| formula | symmetry | theory | average electron effective mass [mₑ] |
|---|---|---|---|
| YHCl2 | #194 | r²SCAN+D3(BJ) | 1.58 |
| Mg2HgZnTeSe3 | #25 | mBEEF | 0.16 |
| RbKAgP | #11 | r²SCAN+rVV10 | 0.38 |
| InHgF3 | #221 | DFT-LDA | 0.71 |